First-principles data

Within BLYP, KLi2As (space group R3m) (remark: doubtful) is found to have a hole effective mass m$_h$* harmonically averaged over directions of 0.533 m0.
GaAsSSe$_3$ (space group P1, triclinic) was studied in PBEsol (remark: doubtful), where its hole effective mass m$_h$* harmonically averaged over directions equals 0.338 m0.
HfRuAl$_2$ (space group F$\bar{4}$3m, cubic) was studied in MGGAC, where its hole effective mass m$_h$* harmonically averaged over directions equals 0.483 m0.
ordered BeZnSe$_{0.5}$S$_{1.5}$ (space group Cm, monoclinic) was studied in r²SCAN, where its hole effective mass m$_h$* harmonically averaged over directions equals 0.431 m0, its highest zone-center phonon frequency of the computed cell equals 558.8 cm-1 and its energy of mixing ΔE$_{mix}$ (reference states: BeZnSe$_2$ and BeZnS$_2$, both in space group Cm) equals 5.187 meV atom⁻¹.
Pb2AlTaO6 (space group Fm-3m) was studied in PBEsol, where its hole effective mass m$_h$* harmonically averaged over directions equals 0.430 m0, its VRH shear modulus G equals 98.01 GPa, its VRH Young's modulus equals 250.6 GPa, its elastic modulus C$_{11}$ equals 297.9 GPa and its elastic modulus C$_{12}$ equals 133.8 GPa.
YTaN$_2$O (space group Ima2, orthorhombic) was studied in WC, where its hole effective mass m$_h$* harmonically averaged over directions equals 1.596 m0.
Within r²SCAN, NaNCO (space group R3m, rhombohedral) is found to have a hole effective mass m$_h$* harmonically averaged over directions of 2.328 m0.
Within PBEsol, Zn2Si2PSb3 (space group C2) is found to have a hole effective mass m$_h$* harmonically averaged over directions of 0.134 m0, a VRH shear modulus G of 36.06 GPa, a VRH Young's modulus of 91.00 GPa, a VRH Poisson's ratio of 0.262 and a longitudinal sound speed in the polycrystalline material of 4.772 km/s.
Within r²SCAN, In$_4$Al$_2$AsP$_5$ (space group P3m1, trigonal) is found to have a hole effective mass m$_h$* harmonically averaged over directions of 0.247 m0.
Within r²SCAN, ordered Mg$_{0.5}$Hg$_{0.5}$S (space group P3m1, trigonal) is found to have a hole effective mass m$_h$* harmonically averaged over directions of 0.394 m0.
Within r²SCAN, ordered Cd$_{0.25}$Mg$_{0.75}$O (space group R$\bar{3}$m, rhombohedral) (remark: doubtful) is found to have a hole effective mass m$_h$* harmonically averaged over directions of 1.005 m0.
Within PBEsol, Ga4SiGeTe2 (space group I-4) is found to have a hole effective mass m$_h$* harmonically averaged over directions of 0.093 m0, a VRH shear modulus G of 31.30 GPa, a VRH Young's modulus of 78.64 GPa, a highest zone-center phonon frequency of the computed cell of 382.5 cm-1, an energy of mixing ΔE$_{mix}$ (reference states: Ga$_2$SiTe and Ga$_2$GeTe, both in space group I$\bar{4}$2d) of 0.487 meV atom⁻¹ and a VRH Poisson's ratio of 0.256.
CdB2SiO6 (space group R-3) was studied in r²SCAN+rVV10, where its hole effective mass m$_h$* harmonically averaged over directions equals 1.647 m0.
ScAuF4 (space group P4/mmm) was studied in r²SCAN (remark: doubtful), where its hole effective mass m$_h$* harmonically averaged over directions equals 2.420 m0.
Within PBEsol, AgBS2 (space group I-42d) is found to have a hole effective mass m$_h$* harmonically averaged over directions of 0.702 m0, a VRH shear modulus G of 23.80 GPa, a VRH Young's modulus of 66.41 GPa, an elastic modulus C$_{11}$ of 154.7 GPa and an elastic modulus C$_{12}$ of 92.60 GPa.
P2Se5 (space group Fdd2) was studied in PBEsol, where its hole effective mass m$_h$* harmonically averaged over directions equals 0.967 m0.